{"formula": "rhombohedral YSc₂Al₂Sb₅", "sg": "R3m", "xc": "r2SCAN", "N(E) within ~0.2 eV of E_F [states/eV per atom]": 0.316}